Task: estimate the rev-vdW-DF2 result for the reaction Ru(EtCp)* → Ru(cyclo[C(CH2CH3)CCHCHCH])* + H* on Ru(10-15) (remark: this method puts whole depositions too far uphill).
Answer: energy of reaction with all species adsorbed separately 0.14 eV

Q: What does transition-state theory on rev-vdW-DF2//r2SCAN+rVV10 give for the reaction RuO4 → RuO4* (in which the surface's Si-N bond parts) at a full inhibitor layer of octylphosphonic acid (bound by OctPO3H2 + NH2* → PC8H18O3* + NH3; 4.3 per nm²), less one molecule per cell, on a-Si3N4 with an areal density of 4.3 per nm² for NH2 and 4.3 per nm² for NH (1.16 nm² supercell, gas pressure 10 Pa) (remark: not checked against measurements; a structure isn't fully relaxed; from a constrained structure, not a true saddle; its edge-sharing tetrahedra may be unusually reactive; its electronic state is in doubt; one patch of a glass that a learned potential made; other bonds change too; the reference layer relaxed to a lower form; the slab has a lower form; with estimated vibrations)?
A: The log10 of the first-order rate constant for reaction of the adsorbed species, in s⁻¹, at 250 °C is -42.7.

Q: What does TASK on r2SCAN geometries give for GaAs (F-43m) with Sn on 1.56% of the Ga sites (3.4×10²⁰ cm⁻³) (periodic array of neutral dopants, at the undoped r2SCAN lattice, no spin-orbit coupling) (remark: the same calculation in HSE06 missed its lab check)?
A: The ΔEBM (pristine host, rigid-band model, equal electron density) is 0.592 eV, the optical mass m_opt of the unperturbed host bands filled to the same electron concentration is 0.189 m_0 and the unscreened plasmon energy of the undoped host at matched electron density in the rigid-band approximation (RBA) is 1.58 eV.

Q: What does r2SCAN + one-dimensional multiphonon theory with HSE06 coupling give for platinum substituting for hafnium in HfZrO4 [Pc] (overall spin moment 1 μB when the defect charge is -1, 0 μB when it is -2, metastable arrangement when it is -2) (remark: the host also self-traps holes; other routes probably dominate; depends on where the coupling is taken; such values missed their lab check badly, and real capture can be far faster)?
A: The direct MPE hole capture cross section at 300 K (initial charge -2) is 5.5e-17 cm².

Task: estimate the r2SCAN+rVV10 result for the reaction Si-CH3 + H2O → Si-OH + CH4 of one molecule with one Si-CH3 bond in a-SiCN:H with 39 at.% H (modeled as Si36N22C28H54) (at one 1.87 Å bond picked as typical, with the attacked Si bonded to 1 H and 3 C, and the leaving C to 3 H and 1 Si at angles of 105°, 113° and 114° to the bond, in the product) (remark: the glass is a bond-switching model).
Answer: Si···O separation of the attacked centre and the guest molecule's O 1.64 Å

Q: What does rev-vdW-DF2//r2SCAN+rVV10 give for bis(N,N'-diisopropylacetamidinato)cobalt adsorbed on α-cristobalite SiO2(101) with 4.9 single silanols per nm² (undissociated, 0.61 molecules/nm²) (remark: the same calculation in r2SCAN+rVV10 missed its lab check)?
A: The adsorption energy, defined as E(adsorbate/surface) − E(surface) − E(free adsorbate) is -1.09 eV.

Q: What does r2SCAN-D4//ωB97X-D3(BJ) give for the gas-phase dissociative ionization e⁻ + SnHCl3 → SnHCl2 + Cl⁺ + 2 e⁻ (remark: not checked against measurements)?
A: The thermodynamic threshold (T = 0 K) is 16.69 eV.

Task: estimate the rev-vdW-DF2//r2SCAN+rVV10 result for the reaction Be (adatom) + Ga (top layer) → Be (top layer) + Ga (adatom) (an adatom's exchange into the top layer) on bare GaN(10-10) (1.32 nm² slab cell) (remark: not checked against measurements).
Answer: reaction energy -2.16 eV